First-principles data

Q: What does PET-OMAD-S (machine-learned potential) give for TiMo₃S₅Se₃ (P3m1) (remark: doubtful: it includes the strain energy of another functional's geometry)?
A: The formation enthalpy is -0.75 eV/atom.